{"formula": "(11-20)-oriented Al2 As1 Sb1 surface", "sg": "P3m1", "case": "6.3 Å thick layer", "xc": "HSE06", "CBM depth below vacuum [eV]": 4.3}
{"formula": "Ca1 La2 Zn1", "sg": "P4/mmm", "case": "neutral zinc monovacancy (VZn), 32-site supercell, all Δμ = 0 relative to the elemental phases", "xc": "PBEsol", "energy of formation [eV]": 1.3}
{"formula": "(10-11)-oriented Nb6Ni7 μ phase surface", "case": "12.4 Å thick layer", "xc": "HSE06", "mean density of states in a window of roughly ±0.2 eV centred on EF [states/eV per atom]": 0.736}
{"formula": "(100)-oriented Al3 As3 In2 P2 surface", "sg": "Imm2", "case": "8.1 Å thick layer", "xc": "HSE06", "mean nearest-neighbour (NN) spacing [angstrom]": 2.436, "slab thickness between the outermost nuclei [angstrom]": 6.958, "closest atom–atom distance [angstrom]": 2.328}
{"formula": "C3 Cr2 N5 Ti6", "sg": "P1", "case": "neutral carbon monovacancy (VC) (site 2 of 3), 32-site supercell, all Δμ = 0 relative to the elemental phases", "xc": "r2SCAN", "energy of formation [eV]": 1.2}
{"formula": "MnIr2Al4", "sg": "R-3m", "case": "(0001) surface, 6.7 Å film", "xc": "rev-vdW-DF2", "remark": "doubtful: it includes the strain energy of another functional's geometry", "γ_surf [J/m^2]": 1.9}
{"formula": "Al1 Nb1 O6 Sr2", "sg": "I4/m", "case": "arsenic-on-oxygen substitution (AsO) (site 1 of 2), 1/24 substitution", "xc": "MGGAC", "total spin moment per cell [μ_B]": 1.018, "largest atomic spin magnetic moment [μ_B]": 0.374}
{"formula": "LaCuIn2", "case": "(001) film, about 11 Å thick (on the ordered crystal's own axes), with Al for the outermost In", "xc": "PBEsol", "mean density of states in a window of roughly ±0.2 eV centred on EF [states/eV per atom]": 0.703}
{"formula": "Hf2 Se6 Zr1", "sg": "P-31m", "xc": "MN12-SX", "computed VBM–CBM gap [eV]": 1.3}
{"formula": "(110)-oriented Al3 Co2 Pd1 surface", "sg": "P4/mmm", "case": "4.0 Å thick layer", "xc": "r2SCAN+rVV10", "computed VBM–CBM gap [eV]": 0.0}
{"formula": "Ga8 Ge1 Pt6", "sg": "R-3", "xc": "HSE06", "computed VBM–CBM gap [eV]": 0.0}
{"formula": "Ti3Ni4Ge2Si2", "sg": "C2/m", "case": "Au substituting for Ni, 1 in 12", "xc": "rev-vdW-DF2", "remark": "doubtful: it includes the strain energy of another functional's geometry", "energy of substitution [eV]": 1.6}
{"formula": "Au5 In2 Pd1", "sg": "Pbam", "xc": "optB88-vdW", "mean density of states in a window of roughly ±0.4 eV centred on EF [states/eV per atom]": 0.352}
{"formula": "(001)-oriented Ga1 Sc2 Sn3 surface", "sg": "I4_1/amd", "case": "22.6 Å thick layer", "xc": "HSE06", "remark": "doubtful: it includes the strain energy of another functional's geometry", "γ_surf [J/m^2]": 0.9}
{"formula": "C1 Ge4 Sn1", "sg": "I-4m2", "xc": "PBEsol", "volume [Å^3/atom]": 20}
{"formula": "(110)-oriented As1 Cu4 surface", "sg": "I4/m", "case": "4.1 Å thick layer", "xc": "HSE06", "mean density of states in a window of roughly ±0.2 eV centred on EF [states/eV per atom]": 0.358}
{"formula": "wolframite-type ScTaO4", "case": "lead-on-scandium substitution (PbSc), 1/4 substitution", "xc": "r2SCAN+rVV10", "energy of substitution [eV]": 8.2}
{"formula": "Ga2 Pd1 Ru1", "case": "(110) slab, thickness ~9 Å, Sn replacing the outermost Ga atoms", "xc": "PBEsol", "workfunction [eV]": 4.3}
{"formula": "Ba2 O9 Sr1 Ti3", "sg": "Cm", "case": "yttrium-on-barium substitution (YBa), 1/4 substitution", "xc": "PBEsol", "energy of substitution [eV]": -0.4}
{"formula": "Mo1 Rh23 Ti8", "sg": "P4/mmm", "xc": "HSE12s", "mean density of states in a window of roughly ±0.4 eV centred on EF [states/eV per atom]": 0.554}
{"formula": "Ir1 Ni1 Y2", "sg": "Fm-3m", "xc": "HSE06", "remark": "doubtful: it includes the strain energy of another functional's geometry", "E_form [eV per atom]": -0.7}
{"formula": "As1 Hf1 P1 Zr1", "sg": "P6_3mc", "case": "titanium-on-zirconium substitution (TiZr), 1/8 substitution", "xc": "PET-OMAD-S (machine-learned potential)", "energy of substitution [eV]": 0.6}
{"formula": "Sc6As3PS2", "sg": "C2/m", "xc": "rev-vdW-DF2", "mean density of states in a window of roughly ±0.4 eV centred on EF [states/eV per atom]": 0.314}
{"formula": "Ag1 Au2 Pd5", "sg": "Pbam", "case": "neutral palladium monovacancy (VPd) (site 2 of 3), 32-site supercell, all Δμ = 0 relative to the elemental phases", "xc": "WC", "remark": "doubtful: it includes the strain energy of another functional's geometry", "energy of formation [eV]": 1.5}